{"formula": "ordered Sc0.25In0.5Al0.25N", "sg": "Cm", "xc": "PBE", "enthalpy of formation [eV atom⁻¹]": -0.65}